Computed values

With r2SCAN, we obtain for HfCo4Ga3 in P4/mmm a shear modulus of 94.0 GPa, a Young's modulus of 238 GPa, a Poisson ratio of 0.26, a density of 10.2 g/cm³, a hydrostatic bulk modulus of 168 GPa and a universal anisotropy index of 0.24.